Calculated properties

Formula & Symmetry & System & Method & Remark & Result \\
\hline
SiIOH* dissociation to OH* + SiI* on Si-terminated MoSi2(112) (tetragonal phase) & - & - & r2SCAN+rVV10//rev-vdW-DF2 & the same calculation in rev-vdW-DF2 missed its lab check & activation barrier from the adsorbed reactant 0.46 eV \\
bulk crystalline PdCl2 & Pnnm & etch reaction PdCl2(s) + CH3CN(g) → PdCl2(CH3CN)(g) & r2SCAN+rVV10 & - & overall reaction energy per atom removed 1.60 eV \\
net reaction W(CO)6(gas) + 18 HCHO(gas) → W(solid) + 6 C2H6(gas) + 12 CO2(gas) & - & - & RPBE//rev-vdW-DF2 & this method missed its lab check, putting depositions too far uphill & electronic reaction energy -25.37 eV; reaction free energy with each gas at 1 bar (200 °C) -21.64 eV; reaction free energy with each gas at 1 bar (300 °C) -21.13 eV; reaction free energy with each gas at 1 bar (400 °C) -20.61 eV \\
cubic LuAl3 & Pm-3m, cubic & added Lu atom, on an Al site, having kicked out the Al atom & r²SCAN & another form may be the real one & relaxation volume (216-site supercell) 41.0 Å³; distance from the defect atom to the nearest Al atom 2.94 Å \\
reaction SiH3Cl* → SiH3* + Cl* on Ru/Si-terminated CsCl-type RuSi(110) with 3.1 PF3 per nm² preadsorbed & - & simulation cell of 0.97 nm² in the surface plane & harmonic transition-state theory on optB88-vdW//rev-vdW-DF2 & the same calculation in rev-vdW-DF2 missed its lab check on clean surfaces' barriers; the barrier may be too high, as the path starts above the reactants' lowest state & log10 of the backward rate constant in s⁻¹ (300 °C, per site at unit coverages) 7.7; log10 of the reaction probability per collision from the gas (300 °C, if the layer doesn't block it) -0.3 \\
ZrO2 in the antipolar Pbca structure, dual-substituted on the cation sublattice with 6.25% La and 6.25% Ta & - & in-plane lattice fixed to the polar phase's (001) plane at -2% biaxial strain, most stable orientation of this phase, one Zr28La2Ta2O64 special quasirandom structure & r²SCAN & not checked against measurements & energy relative to the polar Pca21 film -36.0 meV per formula unit \\
wurtzite AlN containing 33.3 at.% yttrium relative to total cations & - & (0001) growth plane, -3% biaxial strain, disorder represented by a single quasi-random Al32Y16N48 supercell & r2SCAN+rVV10 & - & mean Bader charge of Al 2.48 e \\
SiO2/GaN (polar faces) & - & Ga atom (bonded to 3 N at 1.97 to 2.00 Å and 1 Ga at 2.66 Å; 1.8 Å from the defect's centre; 3.6 Å into the GaN from the interface at the Ga face (0001) of GaN) at an N vacancy (charge -1; 3.9 Å into the GaN from the interface at the Ga face (0001) of GaN) in a stack & r2SCAN ΔSCF on HSE06 geometries & atoms' shifts narrowly missed their lab check; one small model of the interface & core-level Ga 2p binding-energy shift (relative to the same atom without the defect) -0.75 eV \\
step Mo((CH3)3CN)2(N(CH3)2)2* ⟶ Mo(CH3C(CH2)(CH3)N)((CH3)3CN)(N(CH3)2)2* + H* over Mo(110) bearing 4.6 × 10¹⁴ CO cm⁻² & - & simulation cell of 1.75 nm² in the surface plane & rev-vdW-DF2 & this method missed its lab check on clean surfaces' barriers; any barrier to entering the layer is left out & energy of the transition state relative to the gas-phase reactant -4.00 eV \\
α-phase Al2O3(0001) surface after hydroxylation, with an areal density of bridging OH of 15.3 nm⁻² & - & reaction O-H* + Co(iPr-amd)2 → O-Co(iPr-amd)* + HiPr-amd (first ligand exchange; iPr-amd = N,N'-diisopropylacetamidinato), 1.37 nm² slab cell & HSE06-D3(BJ)//r2SCAN+rVV10 & not checked against measurements & reaction energy (from the separated reactants to the separated products) -0.24 eV; reaction energy (from the separated reactants to the separated products, at the best site found) -0.82 eV; reaction energy (from the separated reactants to the adsorbed products, before desorption) -1.27 eV; desorption energy of the gaseous product 1.03 eV \\
Si_C near the nitrided SiO2/4H-SiC(11-20) heterointerface & - & 4H-SiC region, 3.8 Å from interface no. 2, 4 Si in the site's first coordination shell & HSE & one site in one model; this method missed its lab check & transition level above valence band of 4H-SiC (+1/0) 0.45 eV; transition level below conduction band of 4H-SiC (+1/0) 2.69 eV; transition level above valence band of amorphous SiO2 (+1/0) 3.04 eV; transition level below conduction band of amorphous SiO2 (+1/0) 4.43 eV \\
bare monoclinic ZrO2(-111) & - & band of the Mo-O stretch of O bonded to Mo and Zr (the higher in wavenumber of 2 such; one mode per cell) at the reacting site after the step MoO2Cl2 → MoO2Cl* + Cl*, 1.3 nm² cell & rev-vdW-DF2 & such values missed their lab check in r2SCAN+rVV10; the product may have lower forms & harmonic wavenumber 899 cm-1 \\
reaction Rh(Me-amd)(CO)2* + O* → Rh(Me-amd)(CO)* + CO2* on Rh(111) precovered with 10.2 O per nm² & - & 1.57 nm² cell, Me-amd: N,N'-dimethylacetamidinate & r2SCAN+rVV10//rev-vdW-DF2 & the same calculation in rev-vdW-DF2 missed its lab check on clean surfaces' barriers; the barrier may be too high, as the path starts above the reactants' lowest state; the barrier may be too low, as DFT didn't follow the whole path; a lower path may have been missed; DFT didn't follow the whole path; the slab's lower magnetic state isn't used & activation barrier from the separately adsorbed reactants 1.59 eV \\
H-terminated Si(110) (initially one H per surface Si) with 4.8 H atoms per nm² replaced by F & - & recoil ejection of SiF from the surface, SiF recoiling as a unit along the outward normal, bound to the surface by 3 Si–Si bonds, its Si initially 1.29 Å below the uppermost atom, 1.25 nm² supercell at 0 K & r²SCAN & this method missed its lab check on differences between elements' cohesive energies & frozen-atom removal energy (to take neutral SiF far away with every atom frozen) 6.57 eV \\
an O vacancy with added H and OH near the interface of amorphous SiO2 on monolayer MoS2 & - & 1.8 Å into the amorphous SiO2 from interface 1 & HISS & one site in one model; includes a wider rearrangement of the stack; a lower structure may be missing; not checked against measurements & binding energy (positive if bound) relative to a free H atom and a free OH radical (Fermi level at the VBM of monolayer MoS2) 7.30 eV \\
t-HfO2:Gd (P42/nmc) with 6.25% Gd on the cation sublattice and 1.56% charge-compensating V_O on the O sublattice & - & in-plane lattice fixed to the polar phase's (111) plane at -2% biaxial strain, most stable orientation of this phase, one Hf30Gd2O63 special quasirandom structure & r2SCAN+rVV10 & this method missed its lab check; the tetragonal cell is distorted, and is tetragonal only on average & energy relative to the polar Pca21 film 3.7 meV per formula unit \\
SiO2(101) (α-cristobalite, 4.9 OCH3 nm⁻²) & - & Cl atom (in Cl3Si; bonded to Si; one of 3 alike) of reacted SiCl4 (split into Cl3Si (on O) and CH3Cl (with CH3 from the slab, with no bond to the surface)), adsorbed at an areal density of 0.61/nm² & r2SCAN+rVV10 & other products may be lower & bond length Cl-Si 2.03 Å; height above the adsorbate-free surface's top heavy atom 1.9 Å \\
amorphous-phase Zr2Al2O7 & - & reaction Zr-O + NH3 → Zr-NH2 + H-O of one molecule with one Zr-O bond, at a single 2.03 Å bond chosen to give a low transition state and a low product, with the attacked Zr bonded to 7 O and the departing O bonded to 1 Al and 2 Zr at 104° and 129° to the bond & rev-vdW-DF2 on r2SCAN+rVV10 geometries & not checked against measurements; a learned potential made the glass; other bonds change too; the search is unsure in glasses with a metal & energy of the molecule beside the bond before it reacts (relative to the free gas and the empty glass) -0.11 eV \\
perovskite-type SrTiO3 in which sodium replaces 1 of the strontium atoms and tantalum replaces 1 of the titanium atoms in 8 formula units & - & solid solution modeled by a single SQS, zero applied stress, Cm space group, a ≤ b ≤ c in pseudocubic notation & PBEsol on r2SCAN+rVV10 geometries & not checked against measurements & mean Born effective charge of Sr along a 2.53 e; mean Born effective charge of Sr along b 2.54 e; mean Born effective charge of Sr along c 2.54 e; mean Born effective charge of Na along a 1.14 e; mean Born effective charge of Na along b 1.18 e; mean Born effective charge of Na along c 1.18 e \\
gallium zinc oxide (amorphous, 1 Ga per 2 Zn) & - & O atom (neighbours Ga at 1.86 Å (which has 4 O), Zn at 2.02 Å (3 O), Zn at 2.03 Å (5 O), Zn at 2.15 Å (4 O); 2.67 Å from the defect) at an O vacancy (charge 0; the missing O was bonded to 1 Ga and 3 Zn; nearest metals Zn at 1.5 Å, Ga at 1.7 Å, Zn at 2.2 Å, Zn at 2.2 Å and Zn at 3.3 Å) & r2SCAN with half a core hole & such values missed their lab check; a learned potential made the glass & shift of the onset of the O K-edge absorption (relative to the same atom without the defect) -0.93 eV; shift of the centroid of the O K-edge absorption (relative to the same atom without the defect) -0.24 eV \\
a-InGaZnO (In:Ga:Zn = 2:1:1) & - & O atom (neighbours In at 2.07 Å (which has 7 O), In at 2.11 Å (5 O), In at 2.11 Å (5 O); 2.39 Å from the defect) at an O vacancy holding one H (charge -1; as H on metal; the missing O was bonded to 1 In, 2 Ga and 1 Zn; nearest metals Ga at 1.6 Å, Ga at 1.6 Å, Zn at 2.1 Å, In at 2.1 Å and In at 3.7 Å) & r2SCAN ΔSCF & not checked against measurements; a learned potential made the glass; it may ionize in a larger cell; metals trap two of the electrons, and in HSE06 such forms are almost never as stable as charge +1; without the cell's charged background, about 0.2 eV higher per unit of positive charge & core-level O 1s binding-energy shift (relative to its element's mean in the defect-free film) -0.37 eV \\
cubic C & Fd-3m, cubic & H interstitial at the perfect 60° dislocation, Burgers vector 1/2⟨110⟩, line along ⟨110⟩, glide plane (111), core structure: glide set, with a 5/7 ring and its core atoms paired along the line, one defect per 10.1 Å of line & r²SCAN & this method missed its lab check in Si & binding energy to the dislocation (positive if they attract, charge 0) 4.09 eV; binding energy to the dislocation (positive if they attract, charge +1) 3.30 eV; binding energy to the dislocation (positive if they attract, charge -1) 5.01 eV \\
zircon-type HfSiO4 & - & defect pair of a silicon antisite on the hafnium site and an yttrium atom occupying a hafnium lattice site, charge 0, spin 1/2, about Cs symmetry, nucleus: Si with 5 O at 1.72 to 1.83 Å and 1 Si at 2.51 Å, part of the defect, 2.72 Å from the atom with the most spin & PBEsol on HSE06 geometries & a lower, rearranged state exists & net spin on the atom (in its Voronoi cell) -0.002 electrons \\
4H-SiC & - & defect pair of a vacant carbon site and the hydrogen interstitial, at the h site of C, total magnetic moment 1 μ_B for q = +2 and 0 μ_B for q = +1, metastable configuration for q = +1 & DD-r2SCAN & one charge is never the lowest (negative U); such barriers missed their lab check, and real ones can be far lower & Marcus capture barrier (electron capture at charge +2) 1.22 eV; classical capture barrier from the configuration-coordinate curves (hole capture at charge +1) 0.03 eV; Marcus capture barrier (hole capture at charge +1) 0.04 eV \\
the aqueous oxidation of the Si-H bond of SiH3-H by H2O2 with HF & - & 3 further explicit waters, etchant at 1 mol/L, its parts already together, an alternative to the lowest path found, multistep oxidation & ωB97M-V/SMD//B3LYP-D4 & this method missed its lab check & Gibbs energy barrier at 25 °C (largest rise from the reactants or any minimum reached first) 140.0 kJ/mol \\
MgO & - & vacant magnesium site, overall spin moment 3 μB when the defect charge is +1, 2 μB when it is 0 & HISS & the carrier changes its orbital on the way; from an extrapolated curve; such barriers missed their lab check, and real ones can be far lower & classical capture barrier from the configuration-coordinate curves (hole capture at charge 0) 0.06 eV \\
hydroxylated rutile-SnO2(110) carrying 4.7 terminal OH nm⁻² and 4.7 bridging OH nm⁻² & - & reaction O-Sn(NMe2)3* + OH → O-Sn(NMe2)2(OH)* + NMe2 (ligand's substitution by a radical; following O-H* + Sn(NMe2)4 → O-Sn(NMe2)3* + HNMe2; the grafted Sn is bonded to one O and one OH of the surface), 1.29 nm² slab cell & r2SCAN+rVV10 & sensitive to the slab's thickness; the starting surface has a lower form & zero-point correction to the reaction energy (from the separated reactants to the separated products) 0.03 eV \\
aqueous conversion of [Hg(SO4)2(H2O)4]²⁻ (octahedral, singlet, ligand bound by 2 sulfuryl O) to [Hg(SO4)2(H2O)3]²⁻ (square pyramidal, singlet, ligand bound by 2 sulfuryl O) & - & balanced by liquid water; ligand, in any protonation state: sulfate & ωB97M-V/SMD//B3LYP-D4 with 12 explicit outer waters and a learned potential's vibrations & not checked against measurements; unsure by about 10 kJ/mol & standard Gibbs energy change at 25 °C 3.0 kJ/mol \\
the aqueous cleavage of the Ge-Ge bond of Ge(OH)2-Ge on an edge of a ten-atom cage cut from germanium and capped with H, as on a (100) face (a cluster model of germanium) by F⁻ & - & 3 further explicit waters, etchant at 1 mol/L, associative path & r2SCAN-D4/SMD//B3LYP-D4 & this method missed its lab check; the change with temperature is unreliable; ωB97M-V's barriers for Ge and SiGe are far above those from measured etch rates & log10 of the Eyring rate per bond in s⁻¹ (80 °C, 1 mol/L of etchant) -3.6 \\
hydrolysis of the Si–N linkage of the SiF2-NH moiety in a ring-shaped silicon nitride model cluster, SiF2NH(SiH2NH), in water with H3O⁺ acting as the acid & - & associative alternative to the lowest reaction path identified, at 1 M etchant with 3 more explicit waters & PBE0-D3(BJ)/SMD//B3LYP-D4 & this method missed its lab check; the vibrations don't confirm a saddle; ωB97M-V's Si-N barriers are far below those from measured etch rates & Gibbs energy barrier at 25 °C (largest rise from the reactants or any minimum reached first) 42.1 kJ/mol \\
Ti(0001) (clean surface) & - & C atom (in C4H10NSi; bonded to 2 H and Si, and to 3 Ti of the surface) of reacted SiMe2(NMe2)2 (split into C4H10NSi (on Ti), 2 × H (on Ti) and C2H6N (on Ti)), adsorbed at an areal density of 0.84/nm² & PBEsol ΔSCF on r2SCAN+rVV10 geometries & its lab check passed, but had no case like this; other products may be lower & core-level C 1s binding energy (from the Fermi level, calibrated to one measured line) 283.88 eV \\
SiH3N(CH3)2 adsorbed on the Si-terminated TaSi2(10-12) surface pre-covered by 6.5 I nm⁻² & - & simulation cell of 1.53 nm² in the surface plane & rev-vdW-DF2 & this method missed its lab check on clean surfaces; the surface itself rearranges; an adsorbed state may be short-lived; it may split as it lands; the search may have missed a lower arrangement of the layer; it binds differently on the clean surface & change in adsorption energy from the clean surface (positive if weaker) 1.22 eV \\